First-principles data

layered perovskite Rb2MnF4 by DFT (PBEsol) → largest spin moment on one atom 4.094 μB